With DFT-PBEsol, we obtain for Ga4AlAs5 (Imm2) (-2.25% uniaxial strain along [100], other dimensions held) an electron effective mass of 0.05 mₑ. With WC, we obtain for HfZrC2 (R-3m) (+2.4% biaxial strain in the (11-20) plane, other dimensions held) a theoretical energy band gap of 0.00 eV. Calculations on CaFCl (P6_3/mmc) (+2% biaxial strain in the (11-20) plane) with DFT-r2SCAN yield a lowest zone-center optical phonon frequency (negative if imaginary) of 58.59 1/cm, a mean electronic dielectric constant ε∞ of 2.768 and a n_avg (long-wavelength limit, mean over directions) of 1.664. Experimentally, unstrained CaFCl (phase not stated) has a refractive index of 1.668 (at 589 nm, middle principal value). Calculations on In3Ga3As5Sb (Cm) (+2.25% uniaxial strain along [010], other dimensions held) with DFT-PBE yield an elastic strain energy of 3.638 meV atom⁻¹ and a uniaxial tensile stress (negative in compression) of 2.006 GPa. Calculations on Ta3NbC4 (R-3m) (+3% biaxial strain in the (0001) plane) with DFT-PBE yield an average DOS within approximately ±0.2 eV of the Fermi level of 0.342 states/eV per atom. With rev-vdW-DF2, we obtain for WMoTe4 (P-6m2) (-0.75% biaxial strain in the (0001) plane) an average volume per atom of 25.1 Å3/atom. Calculations on Ta3WC4 (P2/m) with PET-MAD-S 1.6 (machine-learned potential) yield an average volume per atom of 10.9 Å3/atom. With DFT-r2SCAN, we obtain for a 2D sheet of GeCrTe3 (+4% biaxial strain in its plane) an ionization potential (IP) of 5.66 eV. Calculations on Au2PbP2 (Cmcm) with DFT-r2SCAN yield an average DOS within approximately ±0.2 eV of the Fermi level of 0.328 states/eV per atom. Calculations on Ni2Cu2N (P4/mmm) (+1.6% uniaxial strain along [110]) with r²SCAN+rVV10 yield a magnetic moment of 0.14 μB/atom. With rigid-ion Morse (force field), we obtain for quartz (silicon(IV) oxide) (P3_221) a relative total energy (P41212 phase taken as zero) of -58.12 meV atom⁻¹. Calculations on Sc4InN5 (C2/m) with PET-MAD-S 1.6 (machine-learned potential) yield an E_form of -1.76 eV per atom.